{"formula": "Zr₂NbRh₂", "sg": "Immm", "xc": "HISS", "DOS within ~0.2 eV of EF [states/eV per atom]": 0.626, "GH [GPa]": 43.20, "aggregate Young's modulus Y (VRH) [GPa]": 119.9, "Poisson's ratio νH in the Hill approximation": 0.388, "isotropic aggregate VP [km s⁻¹]": 5.244, "transverse sound velocity vt of the polycrystalline aggregate [km s⁻¹]": 2.245}